Calculated properties

HSE06 hybrid DFT gives a defect pair of a F dopant on an O site and a vacant O site in zircon (ZrSiO4) (minimum-energy configuration at every charge state) (remark: not checked against measurements) a (+3/+1) transition level above the valence band of 3.32 eV, a d(ET − EV)/dp, +3/+1 level of -25 meV/GPa and a linear pressure coefficient of E_CBM − ε(+3/+1) of 52 meV/GPa.

DD-RSH-CAM predicts that a H dopant on an As site in ordered AlSb0.75As0.25 in P-43m (chemically ordered alloy) (remark: spin-orbit coupling matters here, and is left out; a charge may not be stable) has a (0/-1) acceptor level above the valence band of 1.10 eV, a (0/-1) acceptor level below the conduction band of 0.37 eV, a (-1/-2) double acceptor level above the valence band of 1.12 eV and a (-1/-2) double acceptor level below the conduction band of 0.35 eV.

DD-r2SCAN gives a defect pair of a Ba dopant on a Hf site and a Ta dopant on a Hf site in monoclinic hafnium(IV) oxide in P2_1/c (total magnetization (μB): 1 for q = -2, 2 for q = -3) (remark: the spin is unsure; the pair isn't bound at some charges) a (-2/-3) triple acceptor level above the valence band of 6.08 eV and a (-2/-3) triple acceptor level below the conduction band of 0.50 eV.

HSE06 hybrid DFT predicts that free-standing 2H-WS2 monolayer containing Ni_W beside V_S (remark: such values missed their lab check) has a (+1/0) donor level above the valence band of 0.34 eV, a (+1/0) donor level below the conduction band of 2.02 eV, an ε(+1/0) vs. vacuum of -5.77 eV, a (0/-1) acceptor level above the valence band of 1.57 eV, a (0/-1) acceptor level below the conduction band of 0.79 eV and an ε(0/-1) vs. vacuum of -4.54 eV.

r2SCAN+rVV10 on r2SCAN geometries gives Co_i in amorphous La2O3 (average of the lowest-energy sites of the cells) (remark: not checked against measurements; a learned potential made the glass; charge or spin leaves the guest in some cells; an electronic state is unsure) a (+3/+2) triple donor level above the valence band of 0.63 eV.

HISS gives a defect pair of a Zn dopant on an Al site and a vacant Al site in aluminium nitride (spin state with total moment 2 μB for defect charge -2 and 1 μB for defect charge -3, metastable form of the defect at charge -3) (remark: the pair isn't bound at some charges; this method missed its lab check) a (-2/-3) triple acceptor level above the valence band of 3.47 eV and a (-2/-3) triple acceptor level below the conduction band of 3.14 eV.

DD-RSH-CAM gives Fe on In's site in InAlP2 in P-4m2 (remark: less sure for a partly filled d or f shell; this method missed its lab check) a (0/-1) acceptor level above the valence band of 0.85 eV and a (0/-1) acceptor level below the conduction band of 1.53 eV.

G0W0 from r2SCAN + r2SCAN relaxation energies gives Pd at an interstitial site in hafnon (hafnium(IV) silicate) (remark: a lower state may be missing; less sure for a partly filled d or f shell; the carriers may be the host's own; a charge may not be stable; the host's gap may be too narrow; not converged with the cell's size; not checked against measurements) a (-2/-4) transition level above the valence band of 7.36 eV.

G0W0 from r2SCAN + r2SCAN relaxation energies gives Pb on Ce's site in ceria (CeO2) in Fm-3m (remark: spin-orbit coupling matters here, and is left out; r2SCAN misplaces the host's 4f levels; the host's gap may be too narrow; the carriers probably lie mostly on the host's atoms; not converged with the cell's size; not checked against measurements) a (+3/+2) triple donor level above the valence band of 0.25 eV and a (+2/0) transition level above the valence band of 0.98 eV.

HISS predicts that a defect pair of an Al dopant on a Si site and a C dopant on a Si site in alpha-quartz silicon(IV) oxide (total magnetization (μB): 1 for q = 0, 0 for q = -1) (remark: this method missed its lab check) has a (0/-1) acceptor level above the valence band of 2.69 eV and a (0/-1) acceptor level below the conduction band of 6.28 eV.

r2SCAN+rVV10 on r2SCAN geometries predicts that Ni_i in amorphous HfAl2O5 (average of the lowest-energy sites of the cells) (remark: not checked against measurements; a learned potential made the glass) has a (+3/+2) triple donor level above the valence band of 0.38 eV, a (+2/+1) double donor level above the valence band of 2.53 eV, a (+1/0) donor level above the valence band of 3.14 eV and a (0/-1) acceptor level above the valence band of 3.78 eV.

DD-PBE0 on r2SCAN geometries gives Zn_i in amorphous La2O3 (average of the lowest-energy sites of the cells) (remark: not checked against measurements; a learned potential made the glass; charge or spin leaves the guest in some cells) a (+2/0) transition level above the valence band of 3.78 eV.

HSE06 hybrid DFT gives Cu at an interstitial site in orthorhombic perovskite lead(II) zirconate in Pbam (remark: a lower state may be missing; the carriers may be the host's own; less sure for a partly filled d or f shell; the host's gap is unsure; this method missed its lab check) a (+3/+2) triple donor level above the valence band of 0.57 eV, a (+3/+2) triple donor level below the conduction band of 3.36 eV, a (+2/+1) double donor level above the valence band of 1.50 eV, a (+2/+1) double donor level below the conduction band of 2.42 eV, a (+1/-1) transition level above the valence band of 3.46 eV and a (+1/-1) transition level below the conduction band of 0.47 eV.

DD-RSH-CAM + a hydrogenic model with r2SCAN's band mass predicts that interstitial Au in BiSbTe3 in P2/m (an ordered alloy) (remark: an unsure finite-size correction; a lower state may be missing; spin-orbit coupling matters here, and is left out; less sure for a partly filled d or f shell; this method missed its lab check) has a (+1/0) donor level above the valence band of 0.47 eV and a (+1/0) donor level below the conduction band of 0.00 eV.

HISS gives Ni on Sn's site in rutile SnO2 in P42/mnm (net spin 1 μB at charge +1 and 0 μB at charge 0) (remark: this method missed its lab check) a (+1/0) donor level above the valence band of 1.04 eV and a (+1/0) donor level below the conduction band of 3.01 eV.

DD-RSH-CAM gives an Au dopant on an Al site in Al7BN8 in Cm (atomically ordered alloy, substitution at the 4b Wyckoff site, 4 neighbouring N atoms, average site–N distance 1.90 Å) (remark: spin-orbit coupling matters here, and is left out; less sure for a partly filled d or f shell) a (+2/+1) double donor level above the valence band of 0.56 eV, a (+2/+1) double donor level below the conduction band of 5.33 eV, a (+1/0) donor level above the valence band of 1.94 eV, a (+1/0) donor level below the conduction band of 3.96 eV, a (0/-2) transition level above the valence band of 2.91 eV and a (0/-2) transition level below the conduction band of 2.98 eV.